Computed values

Calculations on Ga2Al2P3As (Pm) (+2.4% equibiaxial strain in (100)) with PBE+D3(BJ) yield an effective mass of electrons of 0.12 m0.

With GFN1-xTB (tight binding), we obtain for ordered W0.75Mo0.25S2 (P-6m2) ([1-100], [0001] shear strain component = +1.5%) an effective mass of electrons of 0.89 m0.

Calculations on K3InF6 (Fm-3m) with r2SCAN yield an effective mass of electrons of 0.58 m0.

With LAK, we obtain for InAl2N3 (Cc) (-0.75% equibiaxial strain in (010)) an effective mass of electrons of 0.28 m0.